First-principles data

Formula; System; Theory; Remark; Result
amorphous In-Ga-Zn oxide (In:Ga:Zn = 1:1:2); "Zn atom (bonded to 4 O; 3.72 Å from the defect) at an O vacancy (charge +2; the missing O was bonded to 1 In and 2 Zn; nearest metals Zn at 2.0 Å, Zn at 2.4 Å, In at 2.7 Å, Ga at 3.1 Å and Ga at 3.5 Å)"; HSE06 on r²SCAN geometries; "such values missed their lab check; a learned potential made the glass"; nuclear quadrupole coupling constant C_Q of ⁶⁷Zn 47.5 MHz
hydroxylated monoclinic ZrO2(-111), with 4.5 bridging OH per nm²; "C atom (bonded to 2 H and 2 C; one of 2 alike) of intact adsorbed BuOH, coverage 0.75 per nm²"; r²SCAN ΔSCF on r²SCAN+rVV10 geometries; "its lab check passed, but had no case like this; a bond of the surface opens"; EB(C 1s) (adsorbate-free surface E_vac = 0, calibrated to one experimental line) 289.95 eV